| Crystal | Case | Theory | Remark | Result |
|---|---|---|---|---|
| slab model of the orthorhombic Pca21 HfO2 (001) surface (free-standing, 4 cation layers) | spontaneous polarization along c, positive termination gains 1 F⁻ and negative termination has 1 O swapped for F, both per 26 Å² | r2SCAN+rVV10 | not checked against measurements | average bond length of 4-fold coordinated O at the positive polar surface 2.17 Å; average net atomic charge (Bader) of oxygen with 4 cation neighbors at the polarization's positive face -1.34 e |
| slab model of the orthorhombic Pca21 ZrO2 (001) surface (free-standing, 6 cation layers) | P ∥ c, F⁻(ads) on the P+ face and H⁺(ads) on the P− face, 1 of each per 27 Å² cell | r2SCAN+rVV10 | not checked against measurements | average bond length of 4-fold coordinated O at the positive polar surface 2.20 Å; average net atomic charge (Bader) of oxygen with 4 cation neighbors at the polarization's positive face -1.36 e |
| slab model of the orthorhombic Pca21 Hf0.5Zr0.5O2 (100) surface (free-standing, 6 cation layers) | c-axis polarization, plane-by-plane Hf/Zr alternation, top and bottom each with 1 NH in place of O per 26 Å² cell | r2SCAN+rVV10 | not checked against measurements | mean cation–O bond length for 4-coordinate O on the negatively polarized surface 2.21 Å; average Bader charge of O bonded to 4 cations at the negative polar face -1.35 e |